dissociative electron capture by gaseous ReO3(NH2) to form the ReO3⁻ anion and neutral NH2
functional: B2GP-PLYP-D3(BJ)//ωB97X-D3(BJ)
remark: not checked against measurements
0 K thermochemical limit for the reaction: 0.73 eV

the gas-phase dissociative electron attachment e⁻ + Si(GeH3)Cl3 → Si(GeH3)Cl2⁻ + Cl
functional: ωB97M-V//ωB97X-D3(BJ)
remark: not checked against measurements
0 K thermochemical limit for the reaction: 2.02 eV

gas-phase DEA channel SbH2(NCO) + e⁻ → SbH2 + NCO⁻
functional: ωB97M-V//ωB97X-D3(BJ)
remark: not checked against measurements
0 K thermochemical limit for the reaction: -0.35 eV

dissociative electron attachment to gas-phase CClI yielding I⁻ and CCl
functional: B2GP-PLYP-D3(BJ)//ωB97X-D3(BJ)
remark: not checked against measurements
0 K thermochemical limit for the reaction: -1.03 eV

CO⁺ + Co(NO)(OH2) + 2e⁻ fragmentation channel of gas-phase Co(CO)(NO)(OH2) under electron impact
functional: r2SCAN-D4//ωB97X-D3(BJ)
remark: not checked against measurements
0 K thermochemical limit for the reaction: 15.86 eV

dissociative electron attachment to gas-phase SiH2 yielding H⁻ and SiH
functional: CCSD(T)//ωB97X-D3(BJ)
remark: not checked against measurements
0 K thermochemical limit for the reaction: 2.52 eV

gas-phase electron-impact dissociative ionization CH2I2 + e⁻ → I⁺ + CH2I + 2e⁻
functional: PBE0-D3(BJ)//ωB97X-D3(BJ)
0 K thermochemical limit for the reaction: 12.49 eV

the gas-phase dissociative electron attachment e⁻ + SiCl2(NCMe) → SiCl(NCMe) + Cl⁻, NCMe: acetonitrile
functional: ωB97M-V//ωB97X-D3(BJ)
remark: not checked against measurements
0 K thermochemical limit for the reaction: 0.58 eV

electron-induced dipolar dissociation of gaseous InCl2(NSi2H6) into Cl⁻ and InCl(NSi2H6)⁺
functional: ωB97M-V//ωB97X-D3(BJ)
remark: not checked against measurements
0 K thermochemical limit for the reaction: 7.62 eV

dissociative electron capture by gaseous TaF5(OH2) to form the TaF5⁻ anion and neutral H2O
functional: ωB97M-V//ωB97X-D3(BJ)
remark: not checked against measurements
0 K thermochemical limit for the reaction: -0.28 eV

NH2⁺ + HfCl(NH2)2 + 2e⁻ fragmentation channel of gas-phase HfCl(NH2)3 under electron impact
functional: B2GP-PLYP-D3(BJ)//ωB97X-D3(BJ)
remark: not checked against measurements
0 K thermochemical limit for the reaction: 15.72 eV

the gas-phase dissociative electron attachment e⁻ + SiF(OH) → Si(OH) + F⁻
functional: ωB97M-V//ωB97X-D3(BJ)
remark: not checked against measurements
0 K thermochemical limit for the reaction: 3.26 eV